{"compound": "alpha-CsCl", "space_group": "Pm-3m", "experimental value": "band gap 8.3 eV (CsCl type, mostly low-temperature values)", "method": "HSE06@PBE", "calculated smallest direct gap [eV]": 6.274}
{"compound": "PbZnI4", "space_group": "P3m1", "system": "under biaxial strain of -1.2% in the (0001) plane", "method": "PBE+D3(BJ)", "average electron effective mass [mₑ]": 0.44}
{"compound": "Ta2VMoS8", "space_group": "Pmm2", "method": "r2SCAN+D3(BJ)", "E_f [eV/atom]": -1.1}
{"compound": "delafossite YCuO2", "space_group": "R-3m", "system": "+0.5% axial strain in the [0001] direction", "method": "GGA-PBE", "lowest zone-center optical phonon frequency (negative if imaginary) [cm⁻¹]": 121.1}